When TiZrSr2N4 [No. 99] is calculated with r2SCAN, the calculated smallest direct gap is 1.274 eV.

We ran LDA on V2Zr2C3 [No. 12] (remark: doubtful: it includes the strain energy of another functional's geometry) and found that its formation energy is -0.8 eV/atom.

We ran HSE03 on Au (gold) [No. 191] and found that its calculated band gap is 0.0 eV. In the lab, Au (phase not stated) shows a band gap of 0 eV (a metal, no gap).

When In2Te3 (indium(III) telluride) [No. 109] is calculated with M06-SX, the onset of strong absorption (10 per μm) is 2.792 eV, the reflectance at 589 nm is 25.92 %, the refractive index at 589 nm is 3.074, the extinction coefficient at 589 nm is 0.038, the refractive index at 193 nm is 1.620 and the extinction coefficient at 193 nm is 2.099.

When UPO [No. 129] is calculated with AM05+U+SOC (remark: doubtful), the calculated band gap is 0.0 eV.

When Ge3SeTe2 [Pmmn] (+1% biaxial strain in the (100) plane) is calculated with HSE06, the lattice constant a is 4.135 Å, the lattice constant b is 12.54 Å, the lattice constant c is 6.073 Å, the density is 5.822 g/cm³, the mean distance to the nearest neighbour is 2.710 Å and the shortest distance from Ge to its first shell of neighbours is 2.502 Å.

When B1 indium nitride is calculated with r2SCAN, the shear modulus (Hill average) is 109.3 GPa, the Young's modulus (Hill average) is 274.0 GPa, the elastic constant C11 is 346.7 GPa, the elastic constant C12 is 77.85 GPa, the elastic constant C13 is 132.0 GPa and the elastic constant C33 is 293.6 GPa.

When ordered Cd0.5Hg0.5Se [No. 160] is calculated with B3PW91, the calculated smallest direct gap is 0.715 eV.

When AlGaPAs [No. 25] (+2.25% biaxial strain parallel to (100), zero out-of-plane strain) is calculated with GLLB-SC, the calculated smallest direct gap is 2.016 eV.

When AlNiLa2O6 [No. 148] is calculated with HSE06 (remark: doubtful: it includes the strain energy of another functional's geometry), the formation energy is -2.8 eV/atom.

We ran HSE06 on In3Rh4Sc [No. 166] and found that its volume is 16 Å³/atom.

We ran r2SCAN on Mg2BaSi2O7 [No. 15] (+3% isotropic strain within the (001) plane) and found that its lowest optical phonon at the zone centre (negative if imaginary) is 49.30 cm⁻¹.

When Ni2ZrP2 [No. 139] is calculated with PET-OMat-S (machine-learned potential), the formation energy is -0.9 eV/atom.

We ran rev-vdW-DF2 on HfSSe [No. 186] (+1.5% axial strain in the [1-100] direction) and found that its energy relative to the unstrained cell is 1.908 meV/atom and its uniaxial stress, positive in tension is 1.791 GPa.

When Fe4ScSrGe4 [No. 12] is calculated with PBEsol, the mean distance from the Sc site to its 16 nearest neighbours is 3.120 Å.

We ran HSE06 on CoInMgCl6 [No. 149] and found that its calculated band gap is 1.4 eV.

When Zn6S3Se2Te [No. 160] (sheared by +1.5% between the [0001] and [1-100] axes) is calculated with HSE06, the calculated smallest direct gap is 1.262 eV, the energy relative to the unstrained cell is 0.409 meV/atom and the shear stress is 0.386 GPa.

We ran PBEsol on ZnMgGe [No. 194] and found that its volume is 18 Å³/atom.

We ran r2SCAN+D3(BJ) on SnGeSSe3 [No. 11] and found that its electron effective mass is 0.37 m_e.

We ran r2SCAN+D3(BJ)-ATM on Y5N [No. 166] and found that its calculated band gap is 0.0 eV.

We ran r2SCAN on Nb3TaVN5 [Cm] (+2% biaxial strain in the (001) plane) and found that its volume is 11 Å³/atom.

We ran rev-vdW-DF2 on CS2 (carbon disulfide) [No. 136] and found that its volume is 26 Å³/atom.

We ran G0W0+BSE on beta-quartz germanium dioxide [No. 180] and found that its binding energy of the lowest direct exciton is 0.937 eV and its refractive index at 589 nm with excitons is 1.613. In the lab, GeO2 (quartz, P3121) shows a refractive index of 1.735.

When Li2RbSbCl6 [No. 148] is calculated with HSE06, the calculated smallest direct gap is 4.174 eV and the hole mass (harmonic mean over directions) is 4.620 m_e.